Calculated properties

Formula & Space group & Case & Method & Remark & Surface energy per unit area [J/m^2] \\
\hline
AlB2-type ZrB2 & P6/mmm & (10-11) surface, 6.5 Å film & optB88-vdW & doubtful: it includes the strain energy of another functional's geometry & 3.01 \\
(100)-oriented Ba2CaB2S6 surface & C2/m, monoclinic & 5.0 Å thick layer & MS-PBEl & doubtful: it includes the strain energy of another functional's geometry & 0.41 \\
(110)-oriented YPtPdIn surface & F-43m, cubic & 11.8 Å thick layer & r2SCAN meta-GGA & - & 1.08 \\
(11-20)-oriented MnNiSn surface & P63/mmc, hexagonal & 8.6 Å thick layer & TM & doubtful: it includes the strain energy of another functional's geometry & 1.61 \\
(110)-oriented Pd3CuIn2 surface & P4/mmm, tetragonal & 6.9 Å thick layer & r2SCAN meta-GGA & - & 0.95 \\
B2 VRu & Pm-3m & (110) surface, 10.5 Å film & DFT (PBEsol) & - & 2.59 \\
Co3Zn & R-3m & (11-20) surface, 6.3 Å film & HSE06 hybrid DFT & doubtful: it includes the strain energy of another functional's geometry & 1.69 \\
(101)-oriented Ba2Ag6As5 surface & I4/mmm, tetragonal & 13.4 Å thick layer & SevenNet-l3i5 (machine-learned potential) & - & 0.49 \\
Ca3PtAl3Sn2 & P-62m & (10-10) surface, 18.8 Å film & DFT (PBEsol) & - & 0.96 \\
(11-20)-oriented Pd2AsTe surface & P-6m2, hexagonal & 4.0 Å thick layer & DFT (PBEsol) & - & 0.52 \\
Pb4CdS5 & Immm & (010) surface, 11.7 Å film & HSE12s & doubtful: it includes the strain energy of another functional's geometry & 0.11 \\
(100)-oriented V5Ga3 surface & I-4m2, tetragonal & 9.1 Å thick layer & HSE06 hybrid DFT & doubtful: it includes the strain energy of another functional's geometry & 2.44 \\
TaRh6Pt5 & Cmmm & (010) surface, 5.8 Å film & DFT (PBEsol) & - & 2.40 \\
(11-20)-oriented TiPd4Al3 surface & R-3m, rhombohedral & 6.5 Å thick layer & MACE-MPA-0 (machine-learned potential) & - & 1.21 \\
V2Ti2O7 & C2/m & (010) surface, 4.3 Å film & HSE06 hybrid DFT & doubtful: it includes the strain energy of another functional's geometry & 1.13 \\
(001)-oriented clinopyroxene CoGeO3 surface & - & 4.9 Å thick layer & r2SCAN+rVV10 & doubtful: it includes the strain energy of another functional's geometry & 1.31 \\